First-principles data

Within DFT-PBE, a sheet of NiO is found to have a magnetic moment per atom of 0.6 μ_B/atom. Within GW (G0W0 from PBE), monoclinic NbO5Ta (Pm) is found to have a calculated energy band gap of 3.4 eV. Within DFT-PBEsol, an ultrathin sheet of CrSe4Ta (+1.6% uniaxial strain along a shortest lattice vector) is found to have a DOS within ~0.2 eV of EF of 0.400 states/eV per atom, a spin polarization around the Fermi energy of 13.52 %, a largest local magnetic moment (spin contribution) of 2.527 μB, an E_strained − E_unstrained of 1.685 meV/atom and a σ2D (uniaxial, tensile positive) of 1.037 N/m. hexagonal ordered Ge0.75Sn0.25 (P63mc) was studied in MS2 (remark: doubtful), where its DOS within ~0.2 eV of EF equals 0.037 states/eV per atom. Within DFT-PBEsol, tetragonal ordered Zn2Ge0.5Si0.5O4 (I-4) is found to have a mean atomic volume of 12 Å³/atom. Within rVV10, trigonal ordered In0.75Ga0.25Se0.75S0.25 (P3m1) (-2% biaxial strain in the (0001) plane) is found to have an electron effective mass of 0.08 m_0. BaC2 (C2/c) was studied in DFT-PBE, where its closest interatomic contact involving barium equals 2.971 Å. monoclinic BKS2 (Cm) (at 5 GPa) was studied in DFT-PBEsol, where its lattice constant a equals 9.573 Å, its lattice parameter b equals 3.106 Å, its unit-cell parameter c equals 5.570 Å, its ρ_calc equals 2.508 g/cm^3, its mean distance to the closest neighbouring atom equals 2.064 Å and its mean radius of the first coordination shell around the sulfur site equals 1.827 Å. CoNi3Ge2Si2 (Pm) was studied in MACE-MPA-0 (machine-learned potential), where its bulk modulus equals 156 GPa. BaPbZr2O6 (P4/mmm) (-0.5% biaxial strain in the (001) plane) was studied in LAK, where its electron effective mass equals 0.85 m_0. Within PET-OMat-S+D3(BJ) (machine-learned potential), In5GaPAs5 (P3m1) is found to have a single-crystal elastic constant C44 of 24.01 GPa, a νH of 0.292, a Vickers hardness predicted by an empirical model of 4.115 GPa, an isotropic aggregate VP of 4.165 km/s, a transverse elastic wave velocity in the polycrystal of 2.257 km/s and a Debye temperature (elastic) of 249.5 K. Within HSE06@PBE, orthorhombic Ge3Si2Sn (Imm2) (-1% uniaxial strain along [010]) is found to have a calculated direct band gap of 1.113 eV.